Simulation summary

SrHg2O2Cl2 (space group P2_1/c, monoclinic) was studied in DFT-r2SCAN, where its maximum phonon frequency equals 578 cm^-1, its highest LO phonon frequency at Γ equals 578 cm^-1, its average phonon frequency ⟨ω⟩ equals 196 cm^-1, its Debye temperature from the first moment of the phonon density of states equals 376 K, its width of the largest phonon bandgap equals 100 cm^-1 and its zero-point energy equals 36.5 meV per atom. GeSi2As4 (space group I-42m, tetragonal) was studied in DFT-r2SCAN, where its maximum phonon frequency equals 433 cm^-1, its highest LO phonon frequency at Γ equals 433 cm^-1, its average phonon frequency ⟨ω⟩ equals 212 cm^-1, its Debye temperature from the first moment of the phonon density of states equals 406 K, its width of the largest phonon bandgap equals 69 cm^-1 and its zero-point energy equals 39.4 meV per atom. PbFeGe3O7(OH)2·H2O (space group P21/m) was studied in r²SCAN+U, where its maximum phonon frequency equals 3524 cm^-1, its highest LO phonon frequency at Γ equals 3524 cm^-1, its average phonon frequency ⟨ω⟩ equals 652 cm^-1, its Debye temperature from the first moment of the phonon density of states equals 1250 K, its width of the largest phonon bandgap equals 1846 cm^-1 and its zero-point energy equals 121.2 meV per atom. Within r²SCAN+U, CaMoSbO6 (space group C2/c, monoclinic) is found to have a maximum phonon frequency of 740 cm^-1, a highest LO phonon frequency at Γ of 740 cm^-1, an average phonon frequency ⟨ω⟩ of 371 cm^-1, a Debye temperature from the first moment of the phonon density of states of 712 K, a width of the largest phonon bandgap of 32 cm^-1 and a zero-point energy of 69.1 meV per atom.